* CuBTe2 (I-42d), carriers: holes: a thermal average over PBEsol's bands (fitted to HSE06's, with spin-orbit coupling) hole conductivity effective mass (HSE06 bands) 0.333 mₑ